1. As3Ni4PY2 [P-4m2]: DFT-r2SCAN mean Bader atomic volume of yttrium 14.8 Å³, mean Bader atomic volume of nickel 12.9 Å³, mean Bader atomic volume of arsenic 19.0 Å³, mean Bader atomic volume of phosphorus 16.9 Å³
2. BaSn2Sr3 [Pmc2_1]: DFT-r2SCAN mean Bader atomic volume of barium 34.0 Å³, mean Bader atomic volume of strontium 24.6 Å³, mean Bader atomic volume of tin 66.1 Å³